First-principles data

[DFT-r2SCAN] Zn at the Σ5 (210)[001] symmetric tilt grain boundary in bcc Mo, replacing Mo, 1.13 solute atoms per nm²: shortest Zn-Mo contact = 2.53 Å, net atomic charge of the Zn solute from Bader analysis = -0.39 e, GB expansion along the plane normal, referenced to the clean GB = -0.02 Å